Calculated properties

CaYScTe2Se2 (space group P2/m) by HSE06 (remark: doubtful: it includes the strain energy of another functional's geometry) => ΔE$_{mix}$ vs. P2/m CaY$_{2}$Te$_{2}$Se$_{2}$ and P2/m CaSc$_{2}$Te$_{2}$Se$_{2}$ 13.66 meV/atom